First-principles data

- monoclinic ZrO2(-111) with a bridging hydroxyl coverage of 4.5 OH/nm², reaction O-H* + BCl3 → O-BCl2* + HCl (first ligand exchange), 1.33 nm² cell: ωB97M-V//r2SCAN+rVV10 (remark: r2SCAN+rVV10 missed its lab check on barriers) activation barrier relative to the adsorbed state 1.18 eV, TS energy vs. separated reactants -1.23 eV, barrier for the back reaction out of an intermediate 1.73 eV
- bare Co(0001) slab, reaction MoOF4 → MoF4* + O*, 0.84 nm² cell: optB88-vdW//r2SCAN+rVV10 (remark: r2SCAN+rVV10 missed its lab check on barriers; a higher saddle may lie on the way; a lower path may exist; a structure isn't fully relaxed; the adsorbed molecule has a nearly broken bond) activation energy from the adsorbed state 0.70 eV
- H-covered Si(001)-2×1 with rebonded SB steps, reaction GeH4(g) + H* → GeH3* + H2(g) (exchange with a surface group; the molecule's Ge atom gives one of its own H atoms to the leaving group, and takes the surface's) at a surface Si atom that is rebonded to a step, 4.73 nm² cell: RPBE//r2SCAN+rVV10 (remark: not checked against measurements) activation barrier relative to the adsorbed state 1.99 eV, TS energy vs. separated reactants 2.12 eV, backward barrier from the adsorbed products 2.23 eV, energetic span δE, max(E_j − E_i) with state j after state i, desorption included 2.12 eV
- fluorine-passivated wurtzite ZnO(10-10) with 11.9 fluorine atoms per nm², ligand transfer F* + AlH(CH3)2 → H* + AlF(CH3)2, which hands H to a top Zn atom (originally bonded to 4 F and 1 O), 1.34 nm² cell: rev-vdW-DF2//r2SCAN+rVV10 (remark: r2SCAN+rVV10 missed its lab check on barriers; a lower path may exist; the surface is metastable, as it has a lower form) activation barrier relative to the adsorbed state 0.41 eV, E_TS relative to the separated reactants -1.39 eV, backward barrier from the adsorbed product state 1.05 eV, highest overall barrier between any state and a later state, with the desorption step counted 1.57 eV
- bare Cu(111) slab, reaction C4H10N* → C4H9N + H* at a full inhibitor layer of butylamine (bound by BuNH2 → C4H10N* + ½ H2; 6.1 per nm²), 1.48 nm² cell: r2SCAN+rVV10 (remark: this method missed its lab check on layers' densities and losses) activation barrier 1.14 eV, energy of reaction to the adsorbed products 0.61 eV, ΔE_r (gaseous product desorbed) 1.55 eV, by-product desorption energy 0.94 eV
- amorphous Ta2O5 with 4.7 OH per 100 Å² of surface, reaction HfCpCl3 → Hf(C5H5)Cl2* + Cl* (HfCpCl3 = trichloro(cyclopentadienyl)hafnium), 1.27 nm² cell: optB88-vdW//r2SCAN+rVV10 (remark: r2SCAN+rVV10 missed its lab check on barriers; includes a surface proton's move; one patch of a glass that a learned potential made; the saddle may be that of another motion; the slab has a lower form) activation energy from the adsorbed state 0.94 eV
- Ga-adatom-stabilized clean GaN(000-1)-(2×2) surface, reaction N2H4(g) → N2H3* + H* (dissociative adsorption; N2H3 goes to the Ga adatom and H to the N rest atom) at an adatom and the nearest rest atom (bare Ga and bare N), 1.05 nm² cell: HSE06-D3(BJ)//r2SCAN+rVV10 (remark: r2SCAN+rVV10 missed its lab check on barriers) activation barrier relative to the adsorbed state 0.45 eV, TS energy vs. separated reactants -1.45 eV, reverse barrier 1.56 eV
- α-cristobalite SiO2(101) with 4.9 single silanols per nm², reaction O-H* + RuO4 → O-RuO3(OH)*, 1.63 nm² cell: r2SCAN+rVV10 (remark: this method missed its lab check on barriers) activation energy from the adsorbed state 1.28 eV, apparent activation energy relative to the separated reactants 0.83 eV
- amorphous Si3N4 with 4.3 NH2 and 4.3 NH per nm², reaction N-H* + ZrCl4 → N-ZrCl3* + HCl, 1.16 nm² cell: r2SCAN+rVV10 (remark: this method missed its lab check on barriers; an unconfirmed saddle; its edge-sharing tetrahedra may be unusually reactive; one patch of a glass that a learned potential made; the slab has a lower form) activation energy from the adsorbed state 1.18 eV, apparent activation energy relative to the separated reactants -0.90 eV
- amorphous HfO2 with 6.7 OH per 100 Å² of surface, reaction MoF6 → MoF5* + F* (with one of the surface's O pulled off it and onto the Mo in the product's settled form), 1.19 nm² cell: rev-vdW-DF2//r2SCAN+rVV10 (remark: r2SCAN+rVV10 missed its lab check on barriers; a higher saddle may lie on the way; includes a rearrangement of the surface; one patch of a glass that a learned potential made; other bonds change too) activation energy from the adsorbed state 0.50 eV
- HfF4(100) with one added HfF4 unit, ligand transfer F* + Hhfac → hfac* + HF, which hands hfac to the added Hf atom (originally bonded to 6 F), 1.52 nm² cell: HSE06-D3(BJ)//r2SCAN+rVV10 (remark: r2SCAN+rVV10 missed its lab check on barriers; a lower path may exist) activation barrier relative to the adsorbed state 0.80 eV, E_TS relative to the separated reactants -0.31 eV, backward barrier from the adsorbed product state 0.19 eV
- amorphous TiO2 with 4.1 OH per 100 Å² of surface, reaction C4H9S* + H2 → BuSH + H* at a full inhibitor layer of butanethiol (bound by BuSH + OH* → C4H9S* + H2O; 2.7 per nm²), 1.46 nm² cell: rev-vdW-DF2//r2SCAN+rVV10 (remark: r2SCAN+rVV10 missed its lab check on layers' densities and losses; one patch of a glass that a learned potential made) activation energy from the adsorbed state 1.01 eV, apparent activation energy relative to the separated reactants 0.89 eV, reaction energy before product desorption, relative to the separated reactants 0.76 eV, reaction energy from the separated reactants to the separated products 1.71 eV, by-product desorption energy 0.95 eV